ordered LuTa0.5Nb0.5O4 in C2, monoclinic by LAK (remark: doubtful: it includes the strain energy of another functional's geometry) -> ΔE_mix vs. C2/c LuTaO4 and C2/c LuNbO4 0.480 meV per atom